* NaCl (Fm-3m), in tension along [110], other stresses relaxed: DFT-r2SCAN transverse strain along [001] at 15% tensile strain -2.3 %, transverse strain along [001] at 17.5% tensile strain -2.8 %, transverse strain along [001] at 18.1% tensile strain -2.9 %, transverse strain along [001] at 18.8% tensile strain -3.0 %, transverse strain along [001] at 20% tensile strain -3.3 %
* Ru (P63/mmc), ordered alloy with Cu on 1 of 16 Ru sites, neutral Ru15Cu cell of symmetry P-6m2, in tension along [0001], other stresses relaxed: DFT-r2SCAN (remark: run without spin, though a magnetic state lies lower at the highest stress) transverse strain along [2-1-10] at 1% tensile strain -0.2 %, transverse strain along [2-1-10] at 2.5% tensile strain -0.6 %, transverse strain along [2-1-10] at 5% tensile strain -1.1 %, transverse strain along [2-1-10] at 7.5% tensile strain -1.5 %, transverse strain along [2-1-10] at 8.8% tensile strain -1.7 %, transverse strain along [2-1-10] at 10% tensile strain -2.0 %